| formula | symmetry | system | method | result |
|---|---|---|---|---|
| FeCo2Pd | P4/mmm | - | EAM (force field) | shear modulus (Hill average) 54.10 GPa; Young's modulus (Hill average) 146.4 GPa; elastic constant C11 200.5 GPa; elastic constant C12 149.2 GPa; elastic constant C13 147.8 GPa; elastic constant C33 200.9 GPa |
| BaCuRuAs2 | I-4m2 | - | SevenNet-l3i5 (machine-learned potential) | shear modulus (Hill average) 24.15 GPa; Young's modulus (Hill average) 64.34 GPa; highest zone-centre vibration of the computed cell 240.7 cm⁻¹; Poisson's ratio (Hill average) 0.332; longitudinal speed of sound in a polycrystal 3.681 km/s; transverse speed of sound in a polycrystal 1.845 km/s |
| L12 La3In | Pm-3m | - | PET-OMat-S (machine-learned potential) | shear modulus (Hill average) 15.76 GPa; Young's modulus (Hill average) 41.37 GPa; elastic constant C11 47.93 GPa; elastic constant C12 31.19 GPa; elastic constant C44 24.04 GPa; Poisson's ratio (Hill average) 0.312 |
| V4C3N | Pm-3m | - | GFN1-xTB (tight binding) | shear modulus (Hill average) 112.4 GPa; Young's modulus (Hill average) 285.8 GPa; elastic constant C11 394.8 GPa; elastic constant C12 114.9 GPa; elastic constant C44 97.05 GPa |
| Na2PdAs2 | Cmcm | - | DFT (PBEsol) | shear modulus (Hill average) 12.32 GPa; Young's modulus (Hill average) 32.40 GPa; Poisson's ratio (Hill average) 0.315; longitudinal speed of sound in a polycrystal 3.181 km/s; transverse speed of sound in a polycrystal 1.653 km/s; elastic Debye temperature 195.8 K |
| SnMg3Hf4O12 | Im-3 | - | MACE-MPA-0 (machine-learned potential) | shear modulus (Hill average) 94.64 GPa; Young's modulus (Hill average) 242.7 GPa; elastic constant C11 348.0 GPa; elastic constant C12 104.7 GPa; elastic constant C44 79.93 GPa; Poisson's ratio (Hill average) 0.282 |
| MoZn3 | Pm-3m | cell parameters taken from TiZn3 | SevenNet-l3i5 (machine-learned potential) | shear modulus (Hill average) 29.92 GPa; Young's modulus (Hill average) 82.93 GPa; elastic constant C11 134.7 GPa; elastic constant C12 114.5 GPa; elastic constant C44 59.50 GPa; Poisson's ratio (Hill average) 0.386 |
| Al2Se2ClBr | Pmm2 | - | PET-MAD-S 1.6+D3(BJ) (machine-learned potential) | shear modulus (Hill average) 26.12 GPa; Young's modulus (Hill average) 61.63 GPa; Poisson's ratio (Hill average) 0.180 |